First-principles data

| compound | space group | case | method | ρph(300 K) in the ab plane [uOhm cm] | phonon-limited resistivity along the c axis at 300 K [uOhm cm] | e-ph coupling constant | conduction-electron mean free path at 300 K [nm] |
|---|---|---|---|---|---|---|---|
| NbRh4Al5 | P4/mmm | on the lattice of NbNi4Al5 | DFT-r2SCAN | 7.937 | 10.23 | 0.174 | 25.76 |
| intermetallic SrCuZnGa | No. 160 | - | DFT-r2SCAN | 20.93 | 84.78 | 0.645 | 5.672 |